Ru-on-Ru(0001) thermal ALD (Ru(PhEt)(chd) → H2O), doses: 10 Pa for 2 s then 100 Pa for 10 s, with 5 s purges, PhEt: ethylbenzene, chd: 1,3-cyclohexadiene
functional: a mean-field microkinetic model on r²SCAN+rVV10//rev-vdW-DF2 (worse than guessing on published processes)
remark: this model missed its lab check; the model has no sink for the precursor's carbon, so any that stays limits growth; self-limited growth
net areal density of Ru atoms added per cycle at 400 °C: 2.3 atoms/nm²